r2SCAN+rVV10 run on PbSbTe (P4/nmm, #129), no spin finished: volume per atom = 32 Å³ per atom
linear response in PBEsol run on Lu2Rh3Ge (R-3m, #166) finished: electron-phonon interaction constant λ = 0.53